First-principles data

Task: estimate the r²SCAN result for Hf7ZrO16 (P-1, No. 2).
Answer: bulk modulus K 204 GPa